DFT results

hybrid DFT (HSE06) predicts that the point defect Ru$_{In}$ in rock-salt InAs (1-in-16 replacement) (remark: doubtful: it includes the strain energy of another functional's geometry) has a substitution energy of 0.12 eV.